DFT results

Calculations on trigonal Si₇C₅ (P31m) with Tersoff (force field) yield a longitudinal speed of sound in a polycrystal of 15.60 km/s, a transverse speed of sound in a polycrystal of 10.50 km/s and an elastic Debye temperature of 1510 K. Calculations on monoclinic Fe₂Pt₃Co (C2/m) with GGA-PBEsol yield a longitudinal speed of sound in a polycrystal of 4.941 km/s, a transverse speed of sound in a polycrystal of 2.667 km/s and an elastic Debye temperature of 374.0 K. Calculations on V6Mo3Al2Zn (Immm) with r²SCAN yield a longitudinal speed of sound in a polycrystal of 6.028 km/s, a transverse speed of sound in a polycrystal of 2.561 km/s and an elastic Debye temperature of 357.2 K. With GGA-PBEsol, we obtain for cubic MoNb (Fd3̄m) a longitudinal speed of sound in a polycrystal of 5.931 km/s, a transverse speed of sound in a polycrystal of 2.856 km/s and an elastic Debye temperature of 377.5 K. Experimentally, Nb0.5Mo0.5 (alloy, bcc, Im-3m) has a Debye temperature of 380 K (calorimetric). With MACE-MPA-0 (machine-learned potential), we obtain for cubic Co₂AlSi (Fm3̄m) a longitudinal speed of sound in a polycrystal of 7.460 km/s, a transverse speed of sound in a polycrystal of 3.919 km/s and an elastic Debye temperature of 589.5 K. With GGA-PBEsol, we obtain for monoclinic NaGaGeSe₂S₂ (C2) a longitudinal speed of sound in a polycrystal of 3.270 km/s, a transverse speed of sound in a polycrystal of 1.755 km/s and an elastic Debye temperature of 198.3 K. Calculations on cubic NbRuP (F4̄3m) with PET-OMat-S+D3(BJ) (machine-learned potential) yield a longitudinal speed of sound in a polycrystal of 6.338 km/s, a transverse speed of sound in a polycrystal of 3.095 km/s and an elastic Debye temperature of 408.4 K. With GGA-PBEsol, we obtain for trigonal Pt₉Cd₂In (P3̄m1) a longitudinal speed of sound in a polycrystal of 4.141 km/s, a transverse speed of sound in a polycrystal of 1.902 km/s and an elastic Debye temperature of 254.3 K. Calculations on orthorhombic Co₅As (Cmmm) with GGA-PBEsol yield a longitudinal speed of sound in a polycrystal of 5.973 km/s, a transverse speed of sound in a polycrystal of 3.101 km/s and an elastic Debye temperature of 468.4 K. With GGA-PBEsol, we obtain for monoclinic BaSr₃Mg₂SbAs₃ (Cm) a longitudinal speed of sound in a polycrystal of 4.025 km/s, a transverse speed of sound in a polycrystal of 2.312 km/s and an elastic Debye temperature of 245.1 K. With SG4, we obtain for monoclinic MgCd₂HgSSe₃ (Pm) a longitudinal speed of sound in a polycrystal of 3.600 km/s, a transverse speed of sound in a polycrystal of 1.627 km/s and an elastic Debye temperature of 182.2 K. With PET-OMat-S (machine-learned potential), we obtain for cubic Ba₂IrPtO₆ (Fm3̄m) (remark: not the ground state) a longitudinal speed of sound in a polycrystal of 4.224 km/s, a transverse speed of sound in a polycrystal of 1.473 km/s and an elastic Debye temperature of 206.9 K. With PET-OMAD-S (machine-learned potential), we obtain for MgY3O (Pm-3m) a longitudinal speed of sound in a polycrystal of 5.322 km/s, a transverse speed of sound in a polycrystal of 3.114 km/s and an elastic Debye temperature of 368.3 K. Calculations on orthorhombic K₂Li₄BiAs (Pmm2) with GGA-PBEsol yield a longitudinal speed of sound in a polycrystal of 3.261 km/s, a transverse speed of sound in a polycrystal of 1.909 km/s and an elastic Debye temperature of 213.8 K. With GGA-PBEsol, we obtain for tetragonal Y₄Ti₄SiGe₃ (I4mm) a longitudinal speed of sound in a polycrystal of 5.450 km/s, a transverse speed of sound in a polycrystal of 3.028 km/s and an elastic Debye temperature of 368.4 K. Calculations on cubic ZrPtPdMg (F4̄3m) with SevenNet-0 (machine-learned potential) yield a longitudinal speed of sound in a polycrystal of 3.868 km/s, a transverse speed of sound in a polycrystal of 1.003 km/s and an elastic Debye temperature of 130.9 K. With MACE-MPA-0 (machine-learned potential), we obtain for cubic VRuAgZn (F4̄3m) (remark: doubtful: the cell is unstable against strain in DFT) a longitudinal speed of sound in a polycrystal of 4.391 km/s, a transverse speed of sound in a polycrystal of 1.454 km/s and an elastic Debye temperature of 201.8 K. Calculations on SrCaAgBi (F-43m) with MACE-MPA-0 (machine-learned potential) yield a longitudinal speed of sound in a polycrystal of 2.817 km/s, a transverse speed of sound in a polycrystal of 1.478 km/s and an elastic Debye temperature of 157.1 K. With PET-OMAD-S (machine-learned potential), we obtain for LaYGaZn (F-43m) a longitudinal speed of sound in a polycrystal of 3.830 km/s, a transverse speed of sound in a polycrystal of 1.997 km/s and an elastic Debye temperature of 232.1 K. Calculations on Na3LiCl4 (Imm2) with HSE06 yield a longitudinal speed of sound in a polycrystal of 4.055 km/s, a transverse speed of sound in a polycrystal of 1.862 km/s and an elastic Debye temperature of 212.1 K. Calculations on MgLaY (I4mm) with GGA-PBEsol yield a longitudinal speed of sound in a polycrystal of 3.842 km/s, a transverse speed of sound in a polycrystal of 2.276 km/s and an elastic Debye temperature of 242.8 K. Calculations on Be2Zn3CdSeS3Te2 (P1) with HSE06 yield a longitudinal speed of sound in a polycrystal of 4.682 km/s, a transverse speed of sound in a polycrystal of 2.568 km/s and an elastic Debye temperature of 304.6 K. With GGA-PBEsol, we obtain for monoclinic Ti₂NbV₂Fe (C2/m) a longitudinal speed of sound in a polycrystal of 6.286 km/s, a transverse speed of sound in a polycrystal of 3.057 km/s and an elastic Debye temperature of 417.9 K. Calculations on La4SeS3Po2 (Cm) with GGA-PBEsol yield a longitudinal speed of sound in a polycrystal of 3.675 km/s, a transverse speed of sound in a polycrystal of 1.885 km/s and an elastic Debye temperature of 201.1 K. With GGA-PBEsol, we obtain for orthorhombic NbW₂Mo₃ (Amm2) a longitudinal speed of sound in a polycrystal of 5.833 km/s, a transverse speed of sound in a polycrystal of 3.110 km/s and an elastic Debye temperature of 412.6 K. With PET-OMat-S (machine-learned potential), we obtain for cubic HfTa₃C₄ (Pm3̄m) a longitudinal speed of sound in a polycrystal of 6.216 km/s, a transverse speed of sound in a polycrystal of 3.649 km/s and an elastic Debye temperature of 533.5 K. Calculations on Ca2La2AlGa3Si4 (Cm) with GGA-PBEsol yield a longitudinal speed of sound in a polycrystal of 5.434 km/s, a transverse speed of sound in a polycrystal of 3.325 km/s and an elastic Debye temperature of 393.4 K. Calculations on Ti4Ni4In2BiSb (I-4) with HISS yield a longitudinal speed of sound in a polycrystal of 5.449 km/s, a transverse speed of sound in a polycrystal of 3.001 km/s and an elastic Debye temperature of 386.9 K. With PET-OMAD-S (machine-learned potential), we obtain for cubic HfZn₃ (Pm3̄m) a longitudinal speed of sound in a polycrystal of 3.826 km/s, a transverse speed of sound in a polycrystal of 2.280 km/s and an elastic Debye temperature of 299.2 K. Calculations on rock-salt strontium monoselenide (Fm3̄m) with PET-OMAD-S (machine-learned potential) yield a longitudinal speed of sound in a polycrystal of 4.046 km/s, a transverse speed of sound in a polycrystal of 2.398 km/s and an elastic Debye temperature of 255.2 K. Calculations on Sr2PdPtGe6 (Amm2) with GGA-PBEsol yield a longitudinal speed of sound in a polycrystal of 4.209 km/s, a transverse speed of sound in a polycrystal of 2.176 km/s and an elastic Debye temperature of 266.1 K. Calculations on triclinic MgZnGeSeS₃ (P1) with GGA-PBEsol yield a longitudinal speed of sound in a polycrystal of 4.358 km/s, a transverse speed of sound in a polycrystal of 2.462 km/s and an elastic Debye temperature of 291.0 K.